With r²SCAN shifted to the HSE06 gap with spin–orbit coupling, we obtain for TlAcCl (R-3m) a refractive index extrapolated to infinite wavelength of 3.79, a high-frequency relative permittivity of 14.4, a n at 589 nm of 3.96, a static electronic birefringence of 0.682, an optical anisotropy Δn (589 nm) of 0.277 and a threshold energy for direct absorption of 1 per micrometer of 0.89 eV.
With r2SCAN meta-GGA, we obtain for LaMg2Au2Sn2 (R-3m) (remark: metallic, and in good metals electrons carry most of the heat) a Pugh's ratio B/G of 2.70, a longitudinal wave speed cL of 3.60 km s⁻¹, a shear wave velocity of 1.79 km s⁻¹, an average sound velocity of 2.01 km s⁻¹, a θ_Debye of 211 K and a κ_min of 0.50 W/(m·K).
With r2SCAN meta-GGA, we obtain for La2Ir3Pd2B4 (Fmmm) a mean ε2 over 800–2500 nm (interband only, no Drude term) of 26.
With r2SCAN meta-GGA, we obtain for PtRhSr₂N (No. 123) a worst-axis resistivity scaling figure of merit ρ0 × λ of 103 ×10⁻¹⁶ Ω m².